compound  space group  system  method  energy of formation [eV]
EuB6  Pm-3m  neutral B vacancy, 28-atom cell, Eu-rich  r2SCAN+D4  3.82